When a Zn atom (bonded to 4 O at 1.87 to 2.08 Å) in amorphous indium gallium zinc oxide with an atomic ratio of In:Ga:Zn = 1:1:2 (defect-free, quenched sample 4) is calculated with r2SCAN (remark: such values missed their lab check; a learned potential made the glass), the ⁶⁷Zn quadrupolar coupling constant C_Q is -26.8 MHz and the η$_{Q}$ is 0.47.
When the gas-phase oxidative addition CuCl + CH3OH → CuH(CH3O)Cl is calculated with ωB97X-D3(BJ) (remark: a species has a lower, rearranged form; a species is a high-lying triplet, not what would really form), the Hirshfeld charge on Cu in the product is 0.47 e.
We ran r2SCAN with semicore states on a Ga atom (bonded to 4 O at 1.82 to 1.90 Å) in amorphous InGaZnO$_{4}$ with a low mass density of 5.24 g cm⁻³ (defect-free, quenched sample 7) (remark: such values missed their lab check; a learned potential made the glass) and found that its ⁷¹Ga quadrupole coupling constant (C_Q) is 21.4 MHz.
We ran r2SCAN+rVV10 on SiH3(NiPr2) adsorbed on bare Rh(111) (coverage 1.01 per nm², reacted: split into SiC6H14N (on Rh) and 3 × H (on Rh), 3 Si-H bonds opened) (remark: this method missed its lab check; other products may be lower) and found that its reactive adsorption energy relative to the gas-phase molecule (negative = exothermic) is -4.83 eV.
We ran r2SCAN+rVV10 on Hf(NMe2)4 adsorbed on hydroxylated monoclinic HfO2(-111), with 2.3 terminal OH, 2.3 bridging OH and 2.3 H2O per nm² (coverage 0.76 per nm², intact) (remark: at best metastable, as a reacted form is lower in r2SCAN+rVV10; a bond of the surface opens) and found that its surface distortion energy is 0.84 eV, its E$_{def}$(adsorbate) is 1.31 eV, its interaction energy between the deformed adsorbate and the deformed surface is -3.87 eV and its non-local dispersion part of the adsorption energy is -1.02 eV.
When H2 adsorbed on amorphous Si3N4 with 4.3 NH2 and 4.3 NH per nm², carrying the product of Mo(CO)6 → Mo(CO)5* + CO (1.16 nm² cell) is calculated with transition-state theory on rev-vdW-DF2//r2SCAN+rVV10 (remark: not checked against measurements; one patch of a glass that a learned potential made; the slab has a lower form), the E$_{a}$(molecular desorption, 250 °C) in the Arrhenius rate law is 0.01 eV, the log10 of the rate coefficient for molecular desorption in s⁻¹ at 150 °C is 12.7, the log10 of the rate coefficient for molecular desorption in s⁻¹ at 250 °C is 12.8, the log10 of the rate coefficient for molecular desorption in s⁻¹ at 350 °C is 12.8 and the log10 of the rate coefficient for molecular desorption in s⁻¹ at 450 °C is 12.7.
When the intermediate in the aqueous oxidation of the Si-Si bond of SiH2(OH)-SiH2PH2 (a cluster model of phosphorus-doped silicon) by HO2⁻ (3 further explicit waters, etchant at 1 mol/L, multistep oxidation; at this point: adduct) is calculated with ωB97M-V/SMD//B3LYP-D4, the Si–Si(leaving group) Wiberg bond index is 0.88, the q$_{IAO}$(central Si) is 0.88 e and the q$_{IAO}$(leaving Si) is 0.28 e.
We ran RPBE//rev-vdW-DF2 on the reaction CH2NH2* → CHNH2* + H* on Al-terminated RuAl(100) (remark: not checked against measurements) and found that its reaction energy E$_{rxn}$, non-interacting separate adsorbates is 1.29 eV.